harmonic transition-state theory on r2SCAN+rVV10//rev-vdW-DF2 run on reaction Ir(cod)(Cp)* + H* → Ir(cod)* + CpH* on Ir(211) precovered with 5.5 H per nm², 1.82 nm² cell, cod: 1,5-cyclooctadiene (remark: the same calculation in rev-vdW-DF2 missed its lab check on clean surfaces' barriers; an adsorbate's ring lies on the surface, and has nearly left its metal; the barrier may be far too high, as the path may not begin at the reactant's lowest pose; the path may rise further; the barrier may be too low, as DFT didn't follow the whole path; only an estimate, as no saddle converged; may be too fast, as any rise to the separated fragments isn't counted) finished: log10(kf/s⁻¹) at 200 °C, per site at unit coverages = -6.7, log10(kf/s⁻¹) at 300 °C, per site at unit coverages = -3.2, log10(kf/s⁻¹) at 400 °C, per site at unit coverages = -0.6